Crystal	Symmetry	System	Theory	Remark	Surface energy per unit area [J m⁻²]
Pb2HgF6	Immm	(110) surface, 10.0 Å film	PET-MAD-S 1.6 (machine-learned potential)	-	0.26
Ti4IrAu	P4/mmm	(101) slab, d_slab = 11.6 Å	r2SCAN+SOC	doubtful: it includes the strain energy of another functional's geometry	2.30